First-principles data

Q: What does r2SCAN+rVV10 give for the band of the O-H stretch of weakly hydrogen-bonded OH bonded to Si (one mode per cell) at the reacting site before the step O-HfCl3* + H → O-HfCl2* + HCl (earlier: HfCl4 binds at O-H and loses Cl as HCl) on low-cristobalite SiO2(101) (single-silanol coverage: 4.9 nm⁻²) (cell covering 1.6 square nanometres) (remark: such values missed their lab check in r2SCAN+rVV10)?
A: The harmonic vibrational frequency is 3776 cm^-1 and the ω_harm (D in place of H) is 2750 cm^-1.

Q: What does binary-encounter-Bethe (BEB) theory on Hartree-Fock orbitals with an ωB97M-V threshold give for gaseous Pd(NH2)(acac) (name: (acetylacetonato)(amido)palladium) (remark: not checked against measurements)?
A: The peak electron-impact total ionization cross section (TICS) is 21.2 Å² and the electron energy at the ionization cross section maximum is 84 eV.

Q: What does binary-encounter-Bethe (BEB) theory on G0W0 levels//ωB97X-D3(BJ) give for gaseous RuO (name: ruthenium monoxide) (remark: not checked against measurements)?
A: The total electron-impact ionization cross section at 50 eV is 7.91 Å², the total electron-impact ionization cross section at 70 eV is 8.31 Å², the total electron-impact ionization cross section at 100 eV is 8.19 Å², the total electron-impact ionization cross section at 200 eV is 6.74 Å², the total electron-impact ionization cross section at 500 eV is 4.11 Å² and the total electron-impact ionization cross section at 1000 eV is 2.53 Å².

Task: estimate the DFT-r2SCAN result for an H atom (neighbours Zn at 1.60 Å (which has 2 O), Zn at 1.79 Å (4 O), Zn at 2.22 Å (3 O); nearest O at 2.30 and 2.31 Å) at an O vacancy with one H 2.3 Å away (charge -1; as H on metal; the missing O was bonded to 1 In and 4 Zn; the metals nearest to the vacant site are Zn at 1.5 Å, Zn at 1.7 Å, Zn at 2.0 Å, Zn at 2.4 Å and In at 2.4 Å) in amorphous In-Zn oxide (In:Zn = 1:5) (remark: such values missed their lab check, which had only other elements; a learned potential made the glass; it may ionize in a larger cell; metals trap two of the electrons, and in HSE06 such forms are almost never as stable as charge +1).
Answer: NQCC C_Q for ²H 0.053 MHz and asymmetry η_Q of the quadrupole coupling tensor 0.42